Simulation summary

m-hafnia, substitutional Se impurity at the O site (SeO), charge +3, spin 1/2, on the O site with 3 Hf at a mean 2.08 Å, about C1 symmetry, nucleus: O with 1 Se at 1.93 Å and 3 Hf at 2.17 to 2.30 Å, 1.93 Å from the atom with the most spin; HSE06 (remark: this charge is never the stable one); isotropic ¹⁷O hyperfine constant A_iso: -29.2 MHz; A_dip(¹⁷O) (A∥ = A_iso + 2A_dip): -25.3 MHz; e²qQ/h for ¹⁷O: -5.98 MHz; electric field gradient asymmetry parameter: 0.23; Voronoi atomic spin population ρ: 0.144 electrons; Ns↑ − Ns↓ in the atom's PAW sphere: 0.004 electrons
θ-Al2O3 (space group C2/m), Ga on Al's site next to Hf on Al's site, charge 0, spin 1/2, on the Al site with 4 O at a mean 1.77 Å and the Al site with 6 O at a mean 1.93 Å, about C1 symmetry, nucleus: O with 1 Al at 1.79 Å, 1 Ga at 1.87 Å and 1 Hf at 2.02 Å, 2.02 Å from the atom with the most spin; DD-PBE0 on HSE06 geometries (remark: this charge is never the stable one); isotropic ¹⁷O hyperfine constant A_iso: -72.2 MHz; A_dip(¹⁷O) (A∥ = A_iso + 2A_dip): -14.7 MHz; e²qQ/h for ¹⁷O: -2.38 MHz; Voronoi atomic spin population ρ: 0.105 electrons